Calculated properties

Calculations on substitutional Zn on the Mn site in B2 NiMn (6.25% Zn doping) with GGA-PBEsol yield an a of 2.865 Å, an average nearest-neighbor distance at the 8-coordinate dopant site of 2.508 Å and a change in cell volume per atom of -0.394 %. Calculations on CaMn2I6 (P-31m) with r2SCAN+rVV10 yield an a of 7.334 Å and a c-axis length of 6.928 Å. With r2SCAN meta-GGA, we obtain for Pt2Ni3Si2 (C2/m) an a of 8.146 Å, a length of lattice vector b of 3.642 Å, a c-axis length of 6.163 Å, a density ρ of 11.97 g/cm^3, an average nearest-neighbor distance of 2.340 Å and a β (conventional cell) of 109.2 degrees. Calculations on substitutional Cr on the Ti site in γ-TiAl (#123) (sublattice concentration 1/16) with r2SCAN meta-GGA yield an a of 2.796 Å, a c-axis length of 4.054 Å, an average nearest-neighbor distance at the 12-coordinate dopant site of 2.773 Å and a change in cell volume per atom of -1.324 %. With r2SCAN meta-GGA, we obtain for substitutional P on the Si site (site 6 of 14) in ordered Ge₀.₁₂₅Si₀.₈₇₅ (#1) (sublattice concentration 1/28) an a of 3.868 Å, a length of lattice vector b of 8.623 Å, a c-axis length of 10.19 Å, an average nearest-neighbor distance at the 4-coordinate dopant site of 2.361 Å and a change in cell volume per atom of -0.726 %. Calculations on Ru₆RhAl₇ (#123) with GGA-PBEsol yield an a of 2.974 Å and a c-axis length of 20.84 Å. With r2SCAN+D3(BJ), we obtain for ordered GaTe₀.₂₅Se₀.₃₇₅S₀.₃₇₅ (#1) an a of 3.778 Å, a length of lattice vector b of 6.531 Å and a c-axis length of 16.44 Å. Calculations on substitutional Ni on the Fe site in Sc₃FeSi₃ (#12) (sublattice concentration 1/6) with r2SCAN meta-GGA yield an a of 9.863 Å, a length of lattice vector b of 3.964 Å, a c-axis length of 12.76 Å, an average nearest-neighbor distance at the 4-coordinate dopant site of 2.316 Å and a change in cell volume per atom of 0.013 %.